At the ωB97M-V//ωB97X-D3(BJ) level, the gas-phase dissociation HfI4⁺ → HfI3⁺ + I (remark: not checked against measurements) shows a dissociation energy at 0 K of 1.62 eV.
At the transition-state theory on r2SCAN+rVV10 with RPBE's prefactor level, an isolated Mo adatom on Mo-doped Co(0001) (25% substitution in the first layer) (remark: not checked against measurements; the added element's arrangement is assumed) shows a surface-diffusion hop rate per path, lowest-barrier direction, 25 °C of 6.4e+08 s⁻¹, a surface-diffusion hop rate per path, lowest-barrier direction, 100 °C of 3.6e+09 s⁻¹, a surface-diffusion hop rate per path, lowest-barrier direction, 250 °C of 2.6e+10 s⁻¹ and a surface-diffusion hop rate per path, lowest-barrier direction, 400 °C of 7.7e+10 s⁻¹.
At the transition-state theory on optB88-vdW//r2SCAN+rVV10 level, the reaction O-H* + Hf(MeCp)2Me2 → O-Hf(MeCp)Me2* + MeCpH (Hf(MeCp)2Me2 = dimethylbis(methylcyclopentadienyl)hafnium) at a full inhibitor layer of butanethiol (bound by BuSH + OH* → C4H9S* + H2O; 3.3 per nm²), less one molecule per cell, on a-HfO<sub>2</sub> slab with 6.7 surface OH per nm² (in-plane cell area 1.19 nm², pressure of the gas 10 Pa) (remark: not checked against measurements; an unconfirmed saddle; one patch of a glass that a learned potential made; with estimated vibrations) shows a log10(k/s⁻¹) from the adsorbed state at 250 °C of 0.1.
At the ωB97M-V//PBE0-D3(BJ) level, gaseous ReCl2 shows a ground-state spin multiplicity (2S+1) of 6.
At the a collision-limit estimate on ωB97M-V//PBE0-D3(BJ) level, the gas-phase reaction Co(Me-amd)3 → Co(Me-amd)2 + Me-amd (Me-amd: N,N'-dimethylacetamidinato) (remark: not checked against measurements; the functionals disagree widely; a ground state's spin is unsure) shows an upper-bound log10 k(p→∞) at 200 °C, with k in s⁻¹ of 3.1, an upper-bound log10 k(p→∞) at 300 °C, with k in s⁻¹ of 6.4 and an upper-bound log10 k(p→∞) at 400 °C, with k in s⁻¹ of 8.8.
At the r2SCAN+rVV10//rev-vdW-DF2 level, the reaction Ti(CH3CH(CH3)O)* + H* → Ti* + CH3CH(CH3)OH* on N/Ti-terminated TiN(100) (remark: this method puts whole depositions too far uphill) shows a reaction energy with each species adsorbed separately of 1.91 eV.
At the rev-vdW-DF2 level, the CHOH adsorbate on ruthenium (0001) with ethylbenzene preadsorbed at an areal density of 1.3 nm⁻² (1.59 nm² cell, PhEt: ethylbenzene) (remark: an adsorbed state may be short-lived) shows a minimum bond length from adsorbed-species carbon to surface ruthenium of 2.05 Å, a minimum bond length from adsorbed-species oxygen to surface ruthenium of 2.25 Å, a C–H bond distance in the adsorbate of 1.10 Å, a C–O bond distance in the adsorbate of 1.50 Å and an O–H bond distance in the adsorbate of 0.98 Å.
At the r²SCAN level, a near-interface Si dangling bond backed by three Si, HfO<sub>2</sub> on Si(001) (0.7 Å inside the Si from interface 2, where its bottom (001) surface meets HfO<sub>2</sub>) (remark: one site in one model; shallow levels aren't counted) shows an equilibrium charge state for any Fermi level position in the Si gap of -1 e.